Simulation summary

According to r2SCAN meta-GGA, ErGaO3 (Pnma) has a high-frequency relative permittivity used in polaron modelling of 4.15 and a static dielectric constant ε0 in the Fröhlich polaron model of 18.4.